Calculated properties

Formula; Case; Functional; Remark; ΔE vs. bulk rutile (P42/mnm) + free H2O at 0 K [meV per cation]
substrate-free TiO2 film (tetragonal rutile, P42/mnm) with (100) orientation and 6 layers of cations; 2×2 supercell, 3 H2O adsorbed on each surface per 54 Å² cell; LDA on r2SCAN+rVV10 geometries; "not checked against measurements; these methods wrongly put other TiO2 phases below rutile"; -70.7